First-principles data

When the reaction N2H4* → NH2NH* + H* on Ru(0001) precovered with 5.9 NH per nm² (1.02 nm² cell) is calculated with optB88-vdW//rev-vdW-DF2 (remark: the same calculation in rev-vdW-DF2 missed its lab check on clean surfaces' barriers), the activation barrier relative to the adsorbed reactant is 0.74 eV, the activation energy of the reverse reaction from the separately adsorbed products is 1.25 eV and the TS energy shift, covered minus clean surface, gas-referenced is 0.28 eV. We ran DFT (r2SCAN) on a Ga atom (bonded to 5 O; 3.87 Å from the defect) at an O vacancy holding one H (charge -1; as H on metal; the missing O was bonded to 1 In, 1 Ga and 2 Zn; nearest metals Zn at 1.9 Å, Ga at 1.9 Å, In at 2.3 Å, Zn at 2.4 Å and Ga at 3.5 Å) in amorphous InGaZnO4 of low density (5.53 g/cm³) (remark: not checked against measurements; a learned potential made the glass; it may ionize in a larger cell; metals trap two of the electrons, and in HSE06 such forms are almost never as stable as charge +1; without the cell's charged background, about 0.2 eV higher per unit of positive charge; with the core hole its sign may differ) and found that its initial-state Ga 1s core-level binding energy shift relative to the Ga average in the defect-free film is -0.38 eV and its initial-state ΔBE(Ga 1s) vs. the same atom without the defect is 0.09 eV.